Simulation summary

r2SCAN+rVV10 predicts that a surface W atom (bonded to H and 10 W, and to C and Al of the adsorbate; 0.1 Å above the adsorbate-free surface's top heavy atom) beside reacted AlMe3 (split into CH3Al (on W) and 2 × CH3 (on W)) on uncovered (110) face of tungsten (coverage 0.88 per nm²) (remark: other products may be lower) has a bond length d(W-H) of 2.21 Å, a shortest W–W bond length of 2.71 Å, a longest W-W bond distance of 3.21 Å, a W(surface)-C(adsorbate) bond distance of 2.47 Å and a W(surface)-Al(adsorbate) bond distance of 3.05 Å.